Crystal & Symmetry & Case & Functional & Remark & Result \\
\hline
Si(001)-(2×1)-Cl surface & - & reaction H2(g) + Cl* → H* + HCl(g) (exchange with a surface group; the two bonds swap partners) at a surface Ge atom next to Ge, slab model with a 2.36 nm² lateral cell & transition-state theory on ωB97M-V//r²SCAN+rVV10 with a CCSD(T) cluster correction & not checked against measurements & log10 of the rate in s⁻¹ per unoccupied site for gas-phase reactant at 1 Torr crossing the barrier at 400 °C -10.3; log10 of the rate in s⁻¹ per unoccupied site for gas-phase reactant at 1 Torr crossing the barrier at 600 °C -7.0; log10 of the rate in s⁻¹ per unoccupied site for gas-phase reactant at 1 Torr crossing the barrier at 800 °C -4.9; log10 of the rate in s⁻¹ per unoccupied site for gas-phase reactant at 1 Torr crossing the barrier at 1000 °C -3.4 \\
a-InZnO (In:Zn = 1:2) & - & In atom (bonded to 4 O; to 5 O without the defect; 2.41 Å from the defect) at an O vacancy (charge +2; the missing O was bonded to 3 In and 2 Zn; nearest metals Zn at 2.2 Å, In at 2.4 Å, In at 2.4 Å, Zn at 2.4 Å and In at 2.6 Å) & HSE06 on r²SCAN geometries & such values missed their lab check, which had only other elements; a learned potential made the glass & ¹¹⁵In quadrupolar coupling constant C_Q 186 MHz \\
gaseous GeMe(OMe)2 & - & name: dimethoxo(methyl)germanium & binary-encounter-Bethe (BEB) theory on Hartree-Fock orbitals with an ωB97M-V threshold & not checked against measurements & electron-impact TICS at 50 eV 13.3 Å²; electron-impact TICS at 70 eV 14.3 Å²; electron-impact TICS at 100 eV 14.2 Å²; electron-impact TICS at 200 eV 11.5 Å²; electron-impact TICS at 500 eV 6.84 Å²; electron-impact TICS at 1000 eV 4.17 Å² \\
low-density a-InGaZnO4 (ρ = 5.24 g/cm³) & - & Ga atom (bonded to 4 O at 1.81 to 1.87 Å), sample 4, generated by quenching, no defect introduced & r²SCAN with semicore states & such values missed their lab check; a learned potential made the glass & NQCC C_Q for Ga-71 -12.6 MHz \\
α-cristobalite SiO2(101) with 4.9 OCH3 per nm² & - & band of the symmetric C-H stretch of CH3 bonded to O (8 modes per cell), 1.6 nm² cell & r²SCAN+rVV10 & such values missed their lab check in r2SCAN+rVV10 & intensity-weighted mean harmonic frequency 3001 1/cm; anharmonic frequency (Morse estimate) 2872 1/cm; vibrational wavenumber in the harmonic approximation with hydrogen exchanged for deuterium 2150 1/cm \\
gaseous H3PO3⁺ & - & doublet, cation of: phosphonic acid & ωB97X-D3(BJ) & - & shortest P–O bond distance 1.539 Å; maximum P–O bond length 1.585 Å; bond length r(O-H) 0.971 Å; bond length r(P-H) 1.385 Å \\
ruthenium (0001) surface with an ordered (2×2) oxygen adlayer in hcp hollows at 1/4 monolayer coverage & - & tetrakis(ethylmethylamido)hafnium adsorbed, 1.01 nm² surface unit cell, gas-phase pressure of 10 Pa & transition-state theory on optB88-vdW//r²SCAN+rVV10 & not checked against measurements; crowded by its periodic images & log10(θ) at adsorption-desorption equilibrium for the intact molecule, 250 °C, reactions ignored 0.0 \\
amorphous Ga-Zn oxide (Ga:Zn = 5:1) & - & Ga atom (neighbours O at 1.83, 1.89 and 1.90 Å; nearest metal Ga at 3.22 Å; 1.85 Å from the defect) with the most spin in its sphere at an O vacancy (charge +1; the missing O was bonded to 1 Ga and 2 Zn; nearest metals Ga at 1.9 Å, Zn at 2.3 Å, Zn at 2.5 Å, Ga at 3.3 Å and Ga at 3.5 Å) & LAK on r²SCAN geometries & not checked against measurements; a learned potential made the glass; the isotropic part lacks core polarization; this form is never the stable one in HSE06 & isotropic average Tr(A)/3 of the ⁶⁹Ga hyperfine tensor 2492 MHz; smallest-magnitude principal component of the ⁶⁹Ga HFC tensor 2419 MHz; intermediate-magnitude principal component of the gallium-69 hyperfine interaction 2420 MHz; ⁶⁹Ga hyperfine coupling Azz (largest-magnitude principal value) 2638 MHz \\
CSi & P6_3mc & 4H, under hydrostatic tensile stress & DFT-r2SCAN & - & triaxial modulus 3B (three times the bulk modulus) 683 GPa \\
a free-standing (111) film of 2 cation layers cut from polar orthorhombic (Pca21) HfO2 & - & polar axis c, with 4 H2O taken up on each face per 45 Å² cell & r²SCAN+rVV10 & not checked against measurements; some molecules are loosely bound and turn easily; sensitive to the arrangement of H; the k-mesh can miss a band edge & electron affinity from the bulk CBM at the positive polar surface 0.68 eV; electron affinity from the bulk CBM at the negative polar surface 1.07 eV \\
interfacial B at coincident Mo(110)/3C-SiC(111) (Si-terminated) & - & energetically preferred site, 0.84 nm² of interface per solute atom, 6:5 surface cells matched at 19.5°, mismatch strain of 2.3% and 0.2% taken up by SiC & DFT-r2SCAN & an idealized interface, with no sites tried inside the SiC & distance from the B solute to the nearest Mo atom 2.14 Å; distance from the B solute to the nearest Si atom 2.34 Å; Q_Bader(B solute) -0.96 e; V_Vor(B solute) 11.1 Å^3 \\
SiF2(CH3)2 adsorbed on Mo(110) & - & - & detailed balance with unit sticking on optB88-vdW//rev-vdW-DF2 & the same calculation in rev-vdW-DF2 missed its lab check on binding energies & base-10 logarithm of the desorption rate constant in s⁻¹ at 200 °C 10.6; base-10 logarithm of the desorption rate constant in s⁻¹ at 300 °C 11.4; base-10 logarithm of the desorption rate constant in s⁻¹ at 400 °C 12.0 \\